r2SCAN+rVV10 run on unsupported 4-cation-layer slab model of the rutile (P42/mnm) GeO₂ (110) surface, (2×1) surface cell of 36 Å², 1 NH₃ adsorbed per side (remark: not checked against measurements) finished: mean QTAIM charge of the cations in cation plane 1 from the surface (top and bottom averaged) = 2.53 e, mean QTAIM charge of the cations in cation plane 2 from the surface (top and bottom averaged) = 2.59 e
PBE0-D3(BJ)/SMD//B3LYP-D4 with no outer waters run on reaction [Co(H₂O)₆]³⁺ + H₂PO₄⁻ ⇌ [Co(H₂PO₄)(H₂O)₅]²⁺ + H₂O in aqueous solution, ligand, in any protonation state: phosphate (remark: the same calculation in ωB97M-V/SMD missed its lab check; the method's mean absolute error on like measurements is 8.8 log units) finished: lg K for complex formation at 25 °C = 13.2
HSE06 run on 4H-SiC [P6₃mc], vacancy-assisted diffusion of substitutional N on Si sites, path: the lowest for long-range travel within one plane, charge -2 (remark: the supercell may bias an open shell's anisotropy; not checked against measurements) finished: lowest principal value of the migration dipole tensor, P_saddle − ⟨P_ground⟩ with the ground state averaged over its orientations (positive when it dilates the lattice) = -10.2 eV, second-largest eigenvalue of the migration dipole tensor P_sad − ⟨P_gs⟩, ground state averaged over its orientations, positive sign for dilation = 12.3 eV, maximum eigenvalue of the elastic dipole difference P_saddle − ⟨P_gs⟩, with ⟨ ⟩ the average over orientations (positive = expansive) = 31.5 eV
TASK on r2SCAN geometries run on F-43m InAs containing 2.8×10²⁰ cm⁻³ of Cd_In defects (1.56% of In sites), periodic dopant array, charge state q = 0, cell fixed to the undoped r2SCAN+rVV10 lattice, no SOC (remark: the same calculation in HSE06 missed its lab check) finished: calculated Δ(E_C − E_V) on doping for the host-like band edges = -0.011 eV
r2SCAN+rVV10 run on free-standing (0001) film of 6 cation layers cut from layered hexagonal (P63/mmc) ZnO, indices in the a, b, c = 3.4, 3.4, 4.4 Å setting, adsorbate-free (remark: not checked against measurements) finished: specific surface energy (mean of both faces) = 0.74 J/m2, energy relative to bulk wurtzite (P63mc) = 262.2 meV per cation, energy of the crystal that it was cut from relative to the bulk wurtzite (P63mc) phase = 106.9 meV per cation, magnitude of the vacuum potential step across the slab = 0.02 eV
RPBE//rev-vdW-DF2 run on CH₂CHCH₂ adsorbed on the Ru(0001) surface (remark: the same calculation in rev-vdW-DF2 missed its lab check) finished: E_form using CH₄ gas and H₂ gas as references = 3.05 eV
PBEsol run on Ca2MgPd2 [Immm] finished: cell parameter a = 4.3084 Å, unit-cell parameter b = 5.8289 Å, unit cell dimension c = 8.7774 Å
HSE06 on r2SCAN geometries run on amorphous In-Ga-Zn-O (In:Ga:Zn = 5:1:3), In atom (bonded to 5 O; to 6 O without the defect; 2.35 Å from the defect) at an O vacancy holding one H (charge +1; as H on metal; the missing O was bonded to 3 In and 1 Ga; nearest metals Ga at 1.8 Å, In at 2.2 Å, In at 2.3 Å, In at 2.3 Å and In at 3.4 Å) (remark: such values missed their lab check, which had only other elements; a learned potential made the glass) finished: ¹¹⁵In quadrupolar coupling constant C_Q = 153 MHz